bare Pt(111) versus amorphous SiO2 with 4.1 OH per nm², initial uptake of MoCl5 after the inhibitor acetylacetone (enol) (100 Pa; a full layer wherever it stays), precursor at 10 Pa | transition-state theory on rev-vdW-DF2//r²SCAN+rVV10 (no better than guessing on published processes) (remark: this method missed its lab check on sticking probabilities; first steps on ideal surfaces, not a film's selectivity; one patch of a glass that a learned potential made; the slab has a lower form; this approach missed its lab check on selectivity; uptake on SiO2 may be too low) | orders of magnitude by which uptake on Pt(111) is faster than on SiO$_2$ at 250 °C: -5.1 | orders of magnitude by which uptake on Pt(111) is faster than on SiO$_2$ at 400 °C: -4.1 | orders of magnitude by which uptake on Pt(111) is faster than on SiO$_2$ at 550 °C: -3.5